{"formula": "Ta4Ir5P5", "sg": "I-4", "case": "at 4 GPa", "xc": "PET-OMat-S (machine-learned potential)", "atomic volume [Å³/atom]": 17.9}